Fe1 H3 Na1 in Pm-3m was studied in DFT (r2SCAN), where its cell volume per atom equals 7.6 Å3/atom.

Within Meep, on r2SCAN with the gap of G0W0@r2SCAN, Mg3 N3 Y1 in P6_3/mmc (gap: G0W0, wavelength: 193, period: 100, width: 30, height: 150) is found to have a wire-grid polarizer extinction ratio at 193 nm of 33.8 dB and a WGP transmittance at 193 nm of 26 %.

Co2 O1 Si1 V3 in Fd-3m was studied in a learned potential, quasi-harmonic to first order, on a structure that the potential relaxed and DFT didn't, where its linear thermal expansion coefficient αc at 300 K calculated with a machine learning interatomic potential equals 8.9 ×10⁻⁶ K⁻¹.

UOs2 in Fd-3m was studied in DFT (r2SCAN), where its heat of formation equals -0.14 eV per atom.

Ga1 N8 Zr7 in Fm-3m was studied in DFT (r2SCAN), where its shear elastic modulus equals 129 GPa and its Young's modulus (Y) equals 331 GPa.

Ag2 Mg1 Se4 Sn1 in Pc was studied in DFT (r2SCAN), where its heat of formation equals -0.59 eV per atom.

Within phonons at Γ and the response to a field (r2SCAN), HgAs2 in P43212 (temperature: 600, bands: hse06, carriers: electrons, doping: 19) is found to have a static permittivity entered in the AMSET transport calculation of 17.5 and a ħω_po of 9 meV.

Within r2SCAN+rVV10, La1 O8 Sr7 in Fm-3m is found to have an incompressibility of 102 GPa.

BaNiO3 (barium nickelate) in Pn-3 was studied in hybrid DFT (HSE06), where its heat of formation equals -1.41 eV per atom.

Within G0W0@r2SCAN, Cl4 Cs1 Ga2 Li1 S2 in P1 is found to have a calculated Eg,dir − Eg (G0W0, no excitonic effects) of 0.09 eV.

Within HSE06, with r2SCAN's spin-orbit correction, Al2 C1 Te1 in I-42d (wavelength: 405, thickness: 400, diameter: 20, bias: 0.8, gap: HSE06, bands: semilocal) is found to have a calculated photodiode band gap of 1.28 eV.

Be5 Hg1 I12 in C2 (temperature: 300) was studied in hybrid DFT (HSE06), where its κph at 300 K along the most thermally conductive direction, from the BTE at the HSE06 level equals 0.37 W/m·K, its κL,avg (300 K, isotopically pure, BTE, HSE06) equals 0.27 W/m·K, its 4ph share of the total scattering rate of heat-carrying phonons at 300 K (HSE06 phonon BTE) equals 41.0 %, its phonon mean free path at 50% cumulative lattice thermal conductivity at 300 K (BTE, HSE06) equals 12.2 nm, its BTE-calculated a-axis lattice thermal conductivity κL at T = 300 K at the HSE06 level equals 0.37 W/m·K and its κL along b at 300 K (BTE, HSE06) equals 0.21 W/m·K.